Task: estimate the PBEsol result for nickel in Im-3m, cubic.
Answer: net magnetic moment μ 0.5 Bohr magnetons per atom
In experiments on Ni (bcc, Im-3m), the saturation moment per atom is 0.52 μB (film, grown on GaAs(100), thickness up to 3.5 nm).

Q: What does LDA (VWN) give for manganese disulphide in Fd-3m, cubic (on the lattice of TiS2)?
A: The net magnetic moment μ is 1.0 Bohr magnetons per atom.

Task: estimate the PBE+U result for Ga6 Gd3 Lu1 Mn2 in C2/m, monoclinic.
Answer: net magnetic moment μ 0.0 Bohr magnetons per atom

Q: What does HSE12s give for half-Heusler ErNiSb in F-43m, cubic (-1% biaxial strain in the (110) plane)?
A: The net magnetic moment μ is 1.0 Bohr magnetons per atom.

Q: What does r2SCAN give for Fe2 Mn6 Pd1 in C2/m, monoclinic (on the lattice of Fe2PdNi6) (remark: doubtful)?
A: The net magnetic moment μ is 1.2 Bohr magnetons per atom.

Q: What does optB86b-vdW+SOC give for Mn1 Pt2 Sb1 in I4/mmm, tetragonal (on the lattice of MnRh2Sb)?
A: The net magnetic moment μ is 1.0 Bohr magnetons per atom.

Task: estimate the vdW-DF result for Fe1 Ir3 in Pm-3m, cubic.
Answer: net magnetic moment μ 0.8 Bohr magnetons per atom

Q: What does GAM give for barium iron tantalate in P4/mmm, tetragonal (remark: not the ground state)?
A: The net magnetic moment μ is 0.5 Bohr magnetons per atom.

Task: estimate the r2SCAN result for Cu2 In3 Ti3 in P-62m, hexagonal.
Answer: net magnetic moment μ 0.1 Bohr magnetons per atom

Q: What does PBEsol give for Cl6 K2 Na1 U1 in Fm-3m, cubic?
A: The net magnetic moment μ is 0.3 Bohr magnetons per atom.

Q: What does r2SCAN give for Al2 Cr1 Mn1 Pt4 in P4mm, tetragonal?
A: The net magnetic moment μ is 0.0 Bohr magnetons per atom.

Q: What does r2SCAN give for ordered Ca<sub>2</sub>IrCoAl<sub>0.5</sub>Ga<sub>0.5</sub> in C2, monoclinic?
A: The net magnetic moment μ is 0.2 Bohr magnetons per atom.

Task: estimate the HISS result for Cr3 Cu2 S8 Ta1 in R-3m, rhombohedral (spins parallel).
Answer: net magnetic moment μ 0.6 Bohr magnetons per atom

Task: estimate the r2SCAN result for Cr3 Ni2 in P4/mmm, tetragonal (remark: doubtful).
Answer: net magnetic moment μ 1.6 Bohr magnetons per atom

Task: estimate the PBEsol result for D022 VPd<sub>3</sub> (remark: not the ground state).
Answer: net magnetic moment μ 0.1 Bohr magnetons per atom

Q: What does PBEsol give for TiCo7 in P-6m2 (+0.75% biaxial strain in the (0001) plane) (remark: doubtful)?
A: The net magnetic moment μ is 1.0 Bohr magnetons per atom.

Q: What does r2SCAN give for Au1 Fe1 Pt6 in I4/mmm, tetragonal?
A: The net magnetic moment μ is 0.0 Bohr magnetons per atom.

Task: estimate the r2SCAN result for Ge3 V5 in P6<sub>3</sub>/mcm, hexagonal (+3% biaxial strain in the (0001) plane) (remark: doubtful).
Answer: net magnetic moment μ 0.3 Bohr magnetons per atom

Task: estimate the PBEsol result for C4 Cr2 Ta1 Zr1 in P2/m, monoclinic (on the lattice of Cr2TaNbC4).
Answer: net magnetic moment μ 0.3 Bohr magnetons per atom

Task: estimate the HSE06 result for ordered MnClBr<sub>0.5</sub>I<sub>0.5</sub> in R3m, rhombohedral (+1% uniaxial strain along [0001]).
Answer: net magnetic moment μ 1.7 Bohr magnetons per atom

Task: estimate the HISS result for Al1 Ni5 in Pmmn, orthorhombic (remark: doubtful: it relaxed to a cell whose proportions differ from the given one's by over 8%).
Answer: net magnetic moment μ 0.7 Bohr magnetons per atom

Q: What does r2SCAN+rVV10 give for Fe1 Mn2 Pd9 in P-3m1, trigonal?
A: The net magnetic moment μ is 1.2 Bohr magnetons per atom.

Q: What does r2SCAN give for Co1 Mn1 Nb1 Si2 in I-4m2, tetragonal (on the lattice of MnCoZrSi2)?
A: The net magnetic moment μ is 1.0 Bohr magnetons per atom.

Task: estimate the WC result for Br6 Mg1 Mn1 in P312, trigonal.
Answer: net magnetic moment μ 0.4 Bohr magnetons per atom